| compound | symmetry | system | functional | cell volume per atom [Å3/atom] |
|---|---|---|---|---|
| AlScN$_2$ | P3m1, #156 | -1.6% biaxial strain in the (0001) plane | MS0 | 12.3 |